Simulation summary

At the PET-OMat-S+D3(BJ) (machine-learned potential) level, gallium monosulfide (GaS) [R3m, no. 160] (ε_biax = +3% in the (0001) plane) shows an energy relative to the unstrained cell of 15.60 meV/atom and a mean in-plane stress, positive in tension of 3.670 GPa.
At the SevenNet-l3i5+D3(BJ) (machine-learned potential) level, tetragonal germanium(IV) oxide (under +3% shear between [001] and [110]) shows an energy relative to the unstrained cell of 3.674 meV/atom and a shear stress of 4.108 GPa.
According to PET-OMAD-S (machine-learned potential), the tin silicide SnSi₅ [I-4m2, no. 119] (uniaxially strained by -1.5% along [001]) has an energy relative to the unstrained cell of 1.170 meV/atom and a uniaxial stress, positive in tension of -1.090 GPa.
At the r²SCAN level, ScZn₂SbO₆ [R3, no. 146] (uniaxially strained by +1.2% along [0001]) shows an energy relative to the unstrained cell of 1.021 meV/atom and a uniaxial stress, positive in tension of 2.474 GPa.